When the reaction O-H* + HfCl4 → O-HfCl3* + HCl at a full inhibitor layer of acetylacetone (enol) (bound by Hacac + OH* → C5H7O2* + H2O; 3.3 per nm²) on amorphous HfO2 with 6.7 OH per nm² (1.19 nm² cell, gas at 10 Pa) is calculated with transition-state theory on optB88-vdW//r2SCAN+rVV10 (remark: not checked against measurements; from a constrained structure, not a true saddle; one patch of a glass that a learned potential made; the top may be a constrained point on the way into the layer; with estimated vibrations), the log k (base 10, k in s⁻¹) for the surface reaction from the adsorbed state at 250 °C is 4.0.
When the reaction Hf(MeCp)2Me(OMe) → Hf(MeCp)2(OMe)* + Me* (Hf(MeCp)2Me(OMe) = methoxo(methyl)bis(methylcyclopentadienyl)hafnium) at a full inhibitor layer of ethanol (bound by EtOH → C2H5O* + ½ H2; 5.7 per nm²) on bare ruthenium(0001) (10 Pa gas pressure, 1.57 nm² cell) is calculated with transition-state theory on rev-vdW-DF2//r2SCAN+rVV10 (remark: not checked against measurements; an unconfirmed saddle; the inhibitors move aside, over an unknown barrier; with estimated vibrations), the log k (base 10, k in s⁻¹) for the surface reaction from the adsorbed state at 250 °C is -13.1.